Calculated properties

| Compound | Symmetry | Case | Method | Remark | Change in relaxed work of separation per Mn atom (bulk-to-surface segregation energy, negative if embrittling) [eV] | Relative shift of the relaxed separation work from the pure-crystal value [%] |
|---|---|---|---|---|---|---|
| molybdenum (Mo) | No. 229 | cleavage through a sheet of Mn on Mo sites in the (100) plane, manganese sheet concentration 2.52/nm², equivalent to 1 in every 4 primitive planar cells, neutral supercell, split at an interlayer distance of 1.58 Å | r2SCAN | this method missed its lab check; r2SCAN probably overstates the clean faces' magnetism | -1.29 | -7.7 |